DFT results

compound, system, method, distance between Pd and its nearest neighbor S in the +1 charge state [Å], off-centre displacement of the Pd atom at charge +1 [Å], distance between Pd and its nearest neighbor S in the 0 charge state [Å], off-centre displacement of the Pd atom at charge 0 [Å], distance between Pd and its nearest neighbor S in the -1 charge state [Å], off-centre displacement of the Pd atom at charge -1 [Å]
stibnite antimony trisulfide, "Pd_Sb defect, on the 4c site with 5 S neighbours at a mean 2.70 Å", HSE06, 2.26, 0.36, 2.38, 0.35, 2.38, 0.19
zinc-blende ZnS, Pd_Zn defect, r²SCAN, 2.38, 0.05, 2.39, 0.19, 2.40, 0.04